Zn2Al2Te5 (space group P-3m1)
functional: optB88-vdW
density of states within about 0.2 eV of the Fermi level: 0.165 states/eV per atom